Crystal & Case & Method & Net spin on the atom (in its Voronoi cell) [electrons] \\
\hline
Si & pair made of a substitutional Pt impurity and a substitutional B impurity (PtSi–BSi), charge 0, spin 1/2, about C3v symmetry, nucleus: Pt with 1 B at 2.16 Å and 3 Si at 2.38 Å, part of the defect, 2.16 Å from the atom with the most spin & PBEsol on HSE06 geometries & 0.112 \\